First-principles data

CaS2C2O6F6 (R-3) (+1.2% equibiaxial strain in (0001)) was studied in PET-OMat-S+D3(BJ) (machine-learned potential), where its volume per atom equals 15.6 Å³ per atom.
Within r²SCAN, In6GaBi (P4/mmm) (-1.5% equibiaxial strain in (100)) is found to have a volume per atom of 26.2 Å³ per atom.